## rhombohedral LaAlO3 (space group R-3c), -1% uniaxial strain along [11-20]
PBEsol results
lowest optical phonon at the zone centre (negative if imaginary): -27.72 cm⁻¹

## Mg2Cd2S3Se (space group R3m, No. 160)
PBEsol results
lowest optical phonon at the zone centre (negative if imaginary): 30.38 cm⁻¹

## Sb4S4I3Cl (space group Cm, No. 8), fixed Sb4Se4I3Cl cell
PET-OMat-S+D3(BJ) (machine-learned potential) results
lowest optical phonon at the zone centre (negative if imaginary): 19.74 cm⁻¹

## MgTiCu4 (space group F-43m)
optPBE-vdW results
lowest optical phonon at the zone centre (negative if imaginary): 83.57 cm⁻¹

## InGa3PSb2As (space group Pmm2, No. 25), uniaxial strain ∥ [001]: -2%
LDA results
lowest optical phonon at the zone centre (negative if imaginary): 53.38 cm⁻¹

## MgZn5S3Se3 (space group P3m1, No. 156), -1.2% (0001) biaxial strain
PBEsol results
lowest optical phonon at the zone centre (negative if imaginary): 29.89 cm⁻¹
mean electronic relative permittivity: 6.255
long-wavelength refractive index (mean over directions): 2.501
birefringence (extraordinary less ordinary index): -0.006

## K2CdBr2Cl2 (space group C2/m), -0.75% biaxial strain in the (001) plane
HSE06 results
lowest optical phonon at the zone centre (negative if imaginary): 47.39 cm⁻¹

## delafossite CuAlO2 (space group R-3m), +1.5% biaxial strain in the (10-10) plane, other dimensions held
r2SCAN results
lowest optical phonon at the zone centre (negative if imaginary): 155.7 cm⁻¹

## Sb2TlO4F (space group C2/m)
PBEsol results
lowest optical phonon at the zone centre (negative if imaginary): 26.56 cm⁻¹

## Ni2CuIn (space group Fm-3m, No. 225)
SevenNet-0 (machine-learned potential) results
lowest optical phonon at the zone centre (negative if imaginary): 138.1 cm⁻¹

## CoGeN2 (space group P63/mmc, No. 194)
N12 results
lowest optical phonon at the zone centre (negative if imaginary): 66.72 cm⁻¹

## Sc3Ru2Zn (space group P4/mmm, No. 123)
PBEsol results
lowest optical phonon at the zone centre (negative if imaginary): 93.66 cm⁻¹
resistivity from phonons at 300 K (in the basal plane): 11.73 μΩ cm
resistivity from phonons at 300 K (along c): 13.05 μΩ cm
electron-phonon coupling constant λ: 0.361
electrons' mean free path at 300 K: 8.719 nm

## CoZnSb (space group F-43m, No. 216)
PBEsol results
lowest optical phonon at the zone centre (negative if imaginary): 157.6 cm⁻¹
electron-phonon coupling constant λ: 0.407
electrons' mean free path at 300 K: 6.738 nm

## InGa2AlSb4 (space group P-42m, No. 111), +1% (001) biaxial strain
HSE06 results
lowest optical phonon at the zone centre (negative if imaginary): 51.20 cm⁻¹

## IrPdCuGa (space group F-43m, No. 216), pressure: 2.5 GPa
optPBE-vdW results
lowest optical phonon at the zone centre (negative if imaginary): 140.0 cm⁻¹

## TiCu3 (space group Pm-3m, No. 221), fixed TiPd3 cell
MACE-MPA-0 (machine-learned potential) results
lowest optical phonon at the zone centre (negative if imaginary): 80.09 cm⁻¹

## Cu2ZnSnS4 (space group I-4), +3.6% biaxial strain in the (001) plane, other dimensions held
r2SCAN results
lowest optical phonon at the zone centre (negative if imaginary): 73.82 cm⁻¹

## MgGeF4 (space group Amm2, No. 38)
PET-MAD-S 1.6 (machine-learned potential) results
lowest optical phonon at the zone centre (negative if imaginary): -84.41 cm⁻¹

## NbRuMo4 (space group Cmm2, No. 35)
PET-OMAD-S (machine-learned potential) results
lowest optical phonon at the zone centre (negative if imaginary): -80.41 cm⁻¹

## ordered Mg0.25Zn0.75Te (space group P3m1, No. 156)
PBEsol results
lowest optical phonon at the zone centre (negative if imaginary): 29.15 cm⁻¹
mean lattice thermal conductivity at 300 K: 9.520 W/(m K)
lattice thermal conductivity across the c axis at 300 K: 10.44 W/(m K)
mean lattice thermal conductivity at 300 K with a single isotope of each element: 9.793 W/(m K)

## ZrTi2Si2 (space group P4/mbm, No. 127)
HSE06 results
lowest optical phonon at the zone centre (negative if imaginary): 125.5 cm⁻¹

## K3AgBr3I (space group Cm)
PBEsol results
lowest optical phonon at the zone centre (negative if imaginary): 31.82 cm⁻¹
mean electronic relative permittivity: 3.117
long-wavelength refractive index (mean over directions): 1.766

## RuNi7 (space group Fm-3m)
r2SCAN results
lowest optical phonon at the zone centre (negative if imaginary): 121.8 cm⁻¹

## Sc5AlN6 (space group P2/m, No. 10)
PBEsol results
lowest optical phonon at the zone centre (negative if imaginary): 177.6 cm⁻¹